DFT results

Crystal, Theory, Remark, Energy of the substitutional Cl above the most stable state of Cl there [eV], Energy of the pair of substitutional Cl and a vacancy on Ir sites above the most stable state of Cl there [eV]
chlorine impurity diffusion along the Σ7 [-111](321) STGB of FCC iridium, RPBE, the same calculation in r2SCAN missed its lab check, 0.02, 0.00